Calculations on KScZr2O6 [P4/mmm, no. 123] with MACE-MPA-0 (machine-learned potential) yield a lowest optical phonon at the zone centre (negative if imaginary) of -315.3 cm⁻¹.